Simulation summary

ordered Mg0.5Hg0.5S(0 1 0) surface (space group No. 26), 14.0 Å film
functional: DFT-r2SCAN
ionization potential (IP): 6.5 eV

AuAsTe (space group Cm), (010) surface, 10.0 Å film
functional: HSE03+SOC
computed band gap Eg: 0.0 eV

MgSc6In (space group No. 123), Cd_Sc (next to 2 In, 2 Mg and 8 Sc), 1 in 24
functional: HSEsol
density of states N(E) averaged over approximately EF ± 0.4 eV: 1.001 states/eV per atom

FeSO4 (space group Pmn21), (100) surface, 11.9 Å film
functional: DFT-r2SCAN
remark: not the ground state
surface energy: 0.5 J/m²

Pd4BiSe (space group No. 12), Pt_Pd (next to 1 Bi, 7 Pd and 3 Se), 1 in 16
functional: DFT (LDA)
remark: doubtful: it includes the strain energy of another functional's geometry
energy of substitution: 0.5 eV

Ca2Pt2Sn (space group No. 12), Ge_Sn, 1 in 6
functional: DFT-r2SCAN
lattice parameter a: 9.910 Å
unit-cell edge length b: 5.717 Å
c-axis lattice parameter: 4.400 Å
⟨dNN⟩ (dopant site, 4-fold coordination): 2.545 Å
change in average atomic volume: -1.105 %

CsMg2Cd2As3 (space group No. 47), Ga_Cd, 1 in 8
functional: DFT-PBEsol
computed HOMO-LUMO energy gap ΔEHL: 0.000 eV

rock-salt HfN (space group Fm-3m), Ga substituting for Hf, 1 in 16
functional: DFT-HSE06
density of states N(E) averaged over approximately EF ± 0.4 eV: 0.246 states/eV per atom